Calculated properties

According to DFT-PBEsol, W_3/Si(100)-p(2×2), clean, asymmetric dimers (lowest form found, unreacted with the surface) (remark: the same calculation in r2SCAN+rVV10 missed its lab check; an atom lies within the surface; may include a change of the surface itself; a cluster reacted with the surface in this method; the flat form isn't level) has an energy per atom relative to the bulk metal of 2.04 eV and a binding energy per atom relative to free atoms (positive = bound) of 7.10 eV. According to DFT-PBEsol, a 2-atom Ru cluster on bare Ti-terminated TiN(111) (lowest form found, unreacted with the surface) (remark: the same calculation in r2SCAN+rVV10 missed its lab check; includes a change of the slab's own moment; the slab's magnetism may be an artefact) has an energy per atom relative to the bulk metal of 0.39 eV and a binding energy per atom relative to free atoms (positive = bound) of 7.38 eV. According to DFT-PBEsol, Ag cluster with 3 atoms on a free-standing MoS2 single layer containing V_S at one in 16 top S sites (lowest form found, unreacted with the surface) (remark: the same calculation in r2SCAN+rVV10 missed its lab check) has an energy per atom relative to the bulk metal of 0.95 eV and a binding energy per atom relative to free atoms (positive = bound) of 2.14 eV.